oxygen interstitial close to the amorphous HfO<sub>2</sub>/amorphous InGaZnO<sub>4</sub> interface, 1.4 Å into the amorphous InGaZnO4 from interface 1, bonded to 1 O at charge +2, bonded to 1 Ga + 3 Zn at charge -2, Fermi level at the VBM of amorphous InGaZnO4, against O2 molecules
functional: HISS
remark: one site in one model; not checked against measurements
defect formation energy E<sub>f</sub> for q = +1: -0.98 eV